First-principles data

## WNi2 [Immm, No. 71], under biaxial strain of +2% in the (001) plane, other dimensions fixed
SevenNet-0 (machine-learned potential) results
remark: without LO-TO splitting
highest-frequency Γ mode without LO–TO splitting: 211 cm⁻¹